Computed values

Mg2Sc6O (Fm-3m), (110) plane strained biaxially by -1.5% by r2SCAN => crystal density 3.019 g/cm^3, mean NN distance 2.428 Å, min. Mg–1NN distance 3.168 Å, maximum distance from Mg to its first-shell neighbors 3.240 Å, strain perpendicular to the (110) plane 0.730 %
HfSn3S5Te3 (P3m1) by r²SCAN+D3(BJ) => crystal density 5.698 g/cm^3, mean NN distance 2.668 Å, unit cell dimension a 3.791 Å, unit-cell edge length c 25.23 Å, ⟨d⟩ from the Hf site to its 3 NNs 2.537 Å